Simulation summary

- HfS₂/HfS₂ bilayer in AbC CbA registry with the top layer rotated in plane by 180°, P = 2 GPa along the layer normal, ABC notation starting at the bottom, uppercase for anion sites: rev-vdW-DF2 (remark: not checked against measurements; sensitive to the choice of valence shells) relative energy (enthalpy) vs. AbC AcB stacking 122.38 meV per unit cell, d_int (distance between the layers' facing atomic planes) 3.238 Å